| crystal | space group | system | lab value | theory | remark | result |
|---|---|---|---|---|---|---|
| Xe | Im-3m | - | - | GLLB-SC | - | conduction-band effective mass 0.48 m_e |
| intermetallic Pd3Cu7 | C2/m | +2.4% strain applied along the [001] axis | - | HSE06 | - | calculated band gap 0.00 eV |
| InSiTe3 | P-31m | strained +1.5% in shear between [11-20] and [1-100] | - | r2SCAN+D3(BJ) | - | average nearest-neighbor distance ⟨dNN⟩ 2.565 Å; shortest Si–X distance (X in the first shell) 2.308 Å; maximum first-shell bond length around silicon 2.512 Å |
| intermetallic Co6PtNi2 | P-3m1 | - | - | PBEsol | - | calculated band gap 0.00 eV |
| tungsten palladium nickel germanide WPd2NiGe2 | P-4m2 | at 3 GPa | - | r2SCAN | - | mean atomic volume 14.7 Å³/atom |
| La3RuAl | Fmmm | - | - | PET-OMat-S (machine-learned potential) | - | lowest q = 0 optical phonon frequency ν_opt (minus sign if imaginary) 42.78 cm^-1 |
| K2PbGe2Te4 | C2/m | - | - | SevenNet-0 (machine-learned potential) | - | mean atomic volume 33.9 Å³/atom |
| intermetallic FeCoPt | P6_3/mmc | - | - | MACE-MPA-0 (machine-learned potential) | - | lowest q = 0 optical phonon frequency ν_opt (minus sign if imaginary) 76.30 cm^-1 |
| LaNiO4 | P-1 | - | - | MS-PBEl | - | DOS near EF (about ±0.2 eV) 0.263 states/eV per atom; spin polarization ratio near the Fermi energy -82.15 %; maximum atom-resolved spin moment 0.730 Bohr magnetons |
| AgInTeSe | Cc | P1 ordered phase, 67% dissimilar pairs | - | PBEsol | - | energy per atom referenced to the I212121 atomic arrangement -5.667 meV per atom |
| In4GaPAs4 | Imm2 | - | - | PBEsol | without LO-TO splitting | highest-frequency Γ mode without LO–TO splitting 311 cm^-1 |
| Ba4SnGe3O12 | P1 | (001) biaxial strain, ε = +1% | - | PBEsol | - | calculated band gap 2.85 eV |
| titanium vanadium telluride Ti2VTe4 | P-1 | - | - | PBEsol | - | DOS near EF (about ±0.4 eV) 0.744 states/eV per atom; maximum atom-resolved spin moment 1.858 Bohr magnetons |
| intermetallic Ni4RhAl5 | P4/mmm | - | - | r2SCAN | - | calculated band gap 0.00 eV |
| Au2Ga2C3 | R3m | - | - | AM05 | - | E_f 1.15 eV atom⁻¹ |
| c-boron nitride | - | strained +1.2% in shear between [110] and [001] | unstrained BN (zincblende, F-43m): refractive index = 2.117 (nominally at 540-590 nm) | PBEsol | - | optical absorption threshold at 10 per micron 8.769 eV; reflectance at 589 nm 13.98 %; refractive index at 589 nm 2.195; optical extinction coefficient at a wavelength of 589 nm 0.000; refractive index at 193 nm 2.489; optical extinction coefficient at a wavelength of 193 nm 0.000 |
| C9H6FeO8 | P-1 | - | - | LDA | - | calculated Eg^dir 2.154 eV |
| Mo4AgGeC2 | P-6m2 | - | - | PBEsol | - | E_f -0.03 eV atom⁻¹ |
| intermetallic MoCo5Pt6 | Immm | - | - | PBEsol | - | mean atomic volume 13.2 Å³/atom |
| intermetallic Y3Ga7 | Cmmm | - | - | PET-MAD-S 1.6 (machine-learned potential) | - | mean atomic volume 20.4 Å³/atom |
| MnPtSeS3 | Cm | - | - | HSE06 | - | calculated band gap 0.00 eV |
| Ge3Sn2SeTe4 | Imm2 | +3% biaxial strain in the (001) plane, other dimensions held | - | PBEsol | - | calculated band gap 0.00 eV |
| strontium calcium rhodium sulfide Sr2CaRhS6 | P2_1/c | - | - | optB88-vdW | - | E_f -1.48 eV atom⁻¹ |
| Pb3CdSSe3 | P4mm | (001) biaxial strain, ε = +0.5% | - | PET-OMat-S (machine-learned potential) | - | mean atomic volume 28.1 Å³/atom |